Q: What does rev-vdW-DF2 give for Si3H8 adsorbed on Ni/Si-terminated NiSi(111) precovered with 1.9 (Cp) per nm² (1.54 nm² cell)?
A: The longest intra-adsorbate Si-H bond length is 1.50 Å and the d_Si–Si of the adsorbed species is 2.35 Å.

Task: estimate the optB86b-vdW on r2SCAN geometries result for gold incorporated on the molybdenum sublattice (Au(Mo)) in Mo2N (molybdenum nitride) (I4_1/amd) (Δμ_i ≤ 0 and vacancy E_f ≥ 0 as the only bounds on the rich limits, no limits from other compounds) (remark: not checked against measurements; the host's order may not be its lowest; the perfect host can distort, which makes this less sure; may not be converged with the cell's size).
Answer: solution energy of Au under Mo-rich conditions, relative to bulk Au 1.45 eV and solution energy of Au under N-rich conditions, relative to bulk Au 1.20 eV

Task: estimate the r2SCAN-D4//ωB97X-D3(BJ) result for the gas-phase dissociation CNMe → NMe + C (parent molecule: methyl isocyanide) (remark: not checked against measurements).
Answer: BDE at 0 K 8.45 eV

Q: What does HSE06 give for interstitial C in monoclinic HfO2 (P21/c) (net spin 1 μB at charge +1 and 0 μB at charge 0) (remark: such energies were too low in their lab check)?
A: The classical (Franck-Condon) emission energy for radiative electron capture at charge +1 is 0.54 eV and the Franck-Condon photoionization energy for electron release from charge 0 is 3.54 eV.

Q: What does r2SCAN-D4//ωB97X-D3(BJ) give for the gas-phase dissociation TiCpBr2 → TiBr2 + Cp (remark: not checked against measurements)?
A: The BDE at 0 K is 4.02 eV.

Q: What does r2SCAN+rVV10//rev-vdW-DF2 give for an ethylcyclopentadienyl adlayer on the mixed Co/Si-terminated CoSi(100) surface (simulation cell of 1.17 nm² in the surface plane) (remark: not checked against measurements; the slab's lower magnetic state isn't used)?
A: The E_form per adsorbate (mean, 0.9 nm⁻², reference states CH4(g), H2(g)) is 6.35 eV, the E_form per adsorbate (mean, 1.7 nm⁻², reference states CH4(g), H2(g)) is 6.37 eV, the E_form per adsorbate (mean, 2.6 nm⁻², reference states CH4(g), H2(g)) is 6.80 eV, the E_form per adsorbate (mean, 3.4 nm⁻², reference states CH4(g), H2(g)) is 6.99 eV, the E_form per adsorbate (mean, 4.3 nm⁻², reference states CH4(g), H2(g)) is 7.39 eV and the E_form per adsorbate (mean, 5.1 nm⁻², reference states CH4(g), H2(g)) is 7.71 eV.

Q: What does r2SCAN+rVV10 give for a self-standing TiO2(100) film of 6 cationic layers derived from the bulk brookite structure (orientation given for a 9.2 × 5.4 × 5.1 Å bulk cell, top and bottom each with 1 × (O exchanged for 2 Cl) per 28 Å²) (remark: not checked against measurements)?
A: The specific surface energy (mean of both faces, relative to the crystal and free HCl and H2O at 0 K) is 0.88 J m⁻², the ΔE per O → 2 Cl exchange vs. the bare slab (HCl in, H2O out, negative if favorable) is -0.863 eV, the absolute vacuum-level difference between the two surfaces is 0.00 eV and the ionization energy shift with respect to the bare film (referenced to the bulk band edge, average of both faces) is 0.58 eV.

Q: What does ωB97M-V//ωB97X-D3(BJ) give for the gas-phase dissociative ionization e⁻ + AlH2(SiMe3) → AlH(SiMe3) + H⁺ + 2 e⁻ (remark: not checked against measurements)?
A: The E_th (thermochemical, 0 K) is 16.98 eV.

Task: estimate the ωB97M-V//r2SCAN+rVV10 result for MeOH adsorbed on bare rutile SnO2(110) (not dissociated, surface concentration 0.78E14 cm-2) (remark: depends on the slab's thickness).
Answer: electronic adsorption energy ΔE_ads, exothermic negative -1.89 eV

Q: What does rev-vdW-DF2 give for CH2N* → CH2* + N* on Mo(321) (remark: this method missed its lab check)?
A: The barrier height from the adsorbed reactant to the transition state is 0.66 eV.

Task: estimate the ωB97M-V/SMD//B3LYP-D4 with no outer waters result for C6H9N3O2(aq) (singlet, protonated at amine N and ring N; ligand, in any protonation state: L-histidinate).
Answer: intrinsic atomic orbital (IAO) charge of the most negative donor atom -0.76 e and q_IAO(most positive H) 0.378 e

Task: estimate the r2SCAN-D4//ωB97X-D3(BJ) result for the gas-phase ion-pair formation e⁻ + GeCl3(OtBu) → GeCl3⁻ + OtBu⁺ (rearranged) + e⁻ (remark: not checked against measurements).
Answer: E_th (thermochemical, 0 K) 5.64 eV